Formula  Case  Theory  Remark  C_Q (e²qQ/h) of ⁷¹Ga [MHz]
amorphous InGaZnO4 of low density (5.53 g/cm³)  Ga atom (bonded to 4 O; 3.93 Å from the defect) at an O vacancy (charge +2; the missing O was bonded to 2 In, 1 Ga and 1 Zn; nearest metals Ga at 2.2 Å, In at 2.3 Å, In at 2.6 Å, Zn at 3.7 Å and Zn at 3.7 Å)  LAK on r2SCAN geometries  such values missed their lab check; a learned potential made the glass; includes a lasting rearrangement of the glass  22.9